Computed values

r2SCAN meta-GGA predicts that Nb2V4ZnAl (No. 47) has a density of 6.49 g/cm3, a cohesive energy (E_coh) of 4.65 eV atom⁻¹ and a density of states at the Fermi energy of 0.66 per eV per atom.
DFT (PBE) predicts that YOsB2 (No. 62) has a total magnetic moment per atom of 0.0 μB per atom.